{"formula": "Pd12AuSn3", "sg": "P4/mmm", "case": "-1% uniaxial strain along [001]", "xc": "DFT-r2SCAN", "average Poisson strain [%]": 0.426}
{"formula": "Sc2IrAgAl4", "sg": "Amm2, #38", "case": "-0.5% isotropic strain within the (010) plane", "xc": "DFT-PBEsol", "computed electronic band gap [eV]": 0.0}
{"formula": "Mg2Mo4NiRh5", "sg": "I4/mmm", "case": "+2% biaxial strain in the (001) plane", "xc": "DFT-r2SCAN", "ε_⊥ (normal to the (001) plane) [%]": -2.199}
{"formula": "CaCoPtSi2", "sg": "I-4m2, #119", "xc": "DFT-PBEsol", "density of states within about 0.2 eV of the Fermi energy [states/eV per atom]": 0.533, "DOS spin polarization near E_F [%]": 15.09, "modulus of rigidity (Hill average) [GPa]": 63.26, "modulus of elasticity (Hill average) [GPa]": 161.4, "elastic constant C11 [GPa]": 181.2, "elastic constant C12 [GPa]": 50.59}
{"formula": "Ag3Cu3Ga2", "sg": "Pmmm", "xc": "DFT-PBEsol", "formation enthalpy [eV atom⁻¹]": 0.0}
{"formula": "ordered Si0.5Ge0.5C", "sg": "P3m1, #156", "case": "at a pressure of 2 GPa", "xc": "DFT-PBEsol", "mean atomic volume [A^3/atom]": 11}
{"formula": "In6AlSb7", "sg": "R3m, #160", "xc": "DFT-r2SCAN", "mean atomic volume [A^3/atom]": 34}
{"formula": "ordered AgPdSb0.5As0.5", "sg": "P4mm, #99", "xc": "DFT-HSE06", "density of states within about 0.2 eV of the Fermi energy [states/eV per atom]": 0.333}